DFT results

ordered Sc0.25Al0.75N (space group Cm) by r2SCAN meta-GGA => E_f -1.61 eV atom⁻¹
CoV2N3 (space group R-3m) by DFT (PBEsol) => atomic volume 8.1 Å3/atom
CaSi2B2O8 (space group P-1) by HSE06 hybrid DFT => computed band-gap energy 8.03 eV
NbB (001) (space group I41/amd) by r2SCAN meta-GGA => workfunction 3.96 eV; vs observed: NbB (Cmcm): work function = 3.61 eV (298 K)